Relaxed structures from a DFT study of the gas-phase protolysis MoOCl4 + HBr → MoOBrCl3 + HCl

They can include metastable forms and fragments. Learned potentials proposed many of the starting structures.

A free molecule (1 Br, 3 Cl, 1 Mo and 1 O atoms, singlet), relaxed in ωB97X-D3(BJ):
6
pbc="F F F"
Mo -0.035 -0.08 0.073
Br -1.661 1.195 -1.192
Cl 0.335 -1.236 -1.845
Cl 0.177 1.764 1.38
Cl 2.119 -0.546 0.612
O -0.935 -1.095 0.972
